Computed values

HSE06 with spin-orbit coupling run on α-CF4 [C2/c] finished: valence-band-edge valley splitting calculated with HSE06 = 0.000 meV, Rashba-like share of the spin pattern at the bottom of the conduction band (HSE06 hybrid functional) = 0.00 %, relative weight of the Rashba component in the HSE06 valence-band-edge spin texture = 0.00 %